Compound	Symmetry	experiment	Functional	Remark	Formation energy per atom [eV per atom]
IrHf2Si2	Immm, #71	-	r2SCAN+rVV10	-	-1.01
PtBa2Si	R3m, #160	-	SCAN	doubtful: it includes the strain energy of another functional's geometry	-0.80
L12 AlCu3	-	AlCu3 (phase not stated): formation enthalpy = -16.8 kcal/mol (298 K)	PET-MAD-S 1.6 (machine-learned potential)	-	-0.18
B3Al2P4As	R3m	-	r2SCAN+D4	-	-0.24
MoLaN2	P4/mmm, #123	-	TM	-	-1.09
CuCsSe	Cmcm, #63	-	MACE-MPA-0 (machine-learned potential)	-	-0.70
dibarium germanate	Ama2, #40	-	mBEEF	-	-2.75
B7N5Sb2	I-4m2, #119	-	DFT-PBEsol	-	-0.24